{"compound": "orthorhombic SrLaAl₆", "space_group": "Amm2, No. 38", "system": "Hᵢ", "method": "DFT-r2SCAN", "Eb of one added H atom [eV]": 0.37, "effective volume of one added hydrogen atom [Å3]": -0.6, "change in the cell's net magnetic moment due to a single hydrogen interstitial [μ_B]": 0.00}